Simulation summary

* (111) surface of iridium with 25% of its fcc hollows occupied by oxygen in a 2×2 superstructure, surface Ir atom (bonded to H and 9 Ir, and to Si of the adsorbate; 1.1 Å below the adsorbate-free surface's top heavy atom) beside reacted SiH2(NMe2)2 (split into C4H12N2Si (on Ir and O), H (on O) and H (on Ir)), surface concentration Γ = 0.98 nm⁻²: r2SCAN ΔSCF on r2SCAN+rVV10 geometries (remark: its lab check passed, but had no case like this; other products may be lower) Ir 4f7/2 binding energy (referenced to the Fermi level, calibrated to one measured line) 60.44 eV, Ir 4f7/2 core-level shift with respect to the substrate line -0.36 eV, Ir 4f7/2 BE shift from the substrate line (initial-state part only) -0.64 eV, Ir 4f7/2 XPS shift due to final-state effects, measured from the substrate's own peak 0.28 eV